B3LYP-D4/C-PCM with 12 explicit outer waters predicts that the [GeCl$_3$]⁻ anion in water (trigonal pyramidal, S = 0) has a mean Ge–Cl bond distance of 2.371 Å, a number of H-bonds donated to outer-shell waters of 0.00 and a number of H-bonds accepted by the solute from the outer waters of 4.